{"formula": "model 2 of the a-SiO2/a-InGaZnO4 interface with a nearby O vacancy and added S", "case": "in the amorphous InGaZnO4, 2.3 Å away from interface 1", "xc": "HISS", "remark": "one site in one model; not checked against measurements", "binding energy (positive if bound) relative to a free S atom (charge +1 before and after) [eV]": 3.08}